Computed values

Crystal  Symmetry  Functional  Voigt–Reuss–Hill shear modulus [GPa]  VRH-averaged elastic modulus E [GPa]  Elastic stiffness c11 [GPa]  Elastic stiffness c12 [GPa]  Elastic stiffness c13 [GPa]  Elastic stiffness c33 [GPa]
Sr₂PtSe  #123  PET-MAD-S 1.6+D3(BJ) (machine-learned potential)  27.46  68.79  85.58  43.42  13.61  104.8